Calculated properties

- In₃AsSSe₂ [Pmn2₁]: HSE06 E_form -0.55 eV per atom